| compound | method | remark | result |
|---|---|---|---|
| O on S's site in free-standing monolayer MoS2 (2H) under 2% biaxial compression | HSE06 | not checked against measurements | formation energy when neutral (from O2 gas and α-S) -1.29 eV |
| CH3 on S's site in free-standing monolayer 2H-WS2 | rev-vdW-DF2 | the same atoms are lower as another defect; not checked against measurements | formation energy when neutral (from graphite, H2 gas and α-S) 3.39 eV |
| Al on W's site in free-standing monolayer 2H-WSe2 | HSE06 | not checked against measurements | formation energy when neutral (from fcc Al and bcc W) 2.59 eV |
| Br_Se defect in a free-standing 2H-MoSe2 monolayer | r²SCAN+rVV10 | not checked against measurements | formation energy when neutral (from solid Br and solid Se) 1.39 eV |
| S_Te defect in a free-standing 2H-MoTe2 monolayer | HSE06 | not checked against measurements | formation energy when neutral (from α-S and solid Te) -0.84 eV |
| freestanding monolayer h-BN with Cr substituted at the N site | rev-vdW-DF2 | depends on the cell's size; not checked against measurements | formation energy when neutral (from bcc Cr and N2 gas) 9.51 eV |
| Nb-for-Pt substitution in a freestanding 1T-phase PtSe2 monolayer | r²SCAN+rVV10 | a lower bound, as the guest's own compounds aren't counted; not checked against measurements | formation energy when neutral (Pt-rich, with Nb from bcc Nb) -0.75 eV; formation energy when neutral (Se-rich, with Nb from bcc Nb) -1.81 eV |